Within rev-vdW-DF2, N,N'-diisopropylacetamidine adsorbed on bare Cu(111) (coverage 0.67 per nm², intact) is found to have a shortest interfacial N-Cu bond, adsorbate N to substrate Cu of 2.11 Å.